Fr₂TlNbO₄ [I4̄] / DFT-HSE06 / calculated energy band gap: 3.49 eV